compound & space group & method & ΔEf [eV/atom] \\
\hline
trigonal Mg4GeSiO8 & No. 156 & r2SCAN & -2.75 \\
BaCu4As2 & Cmmm & r2SCAN & -0.43 \\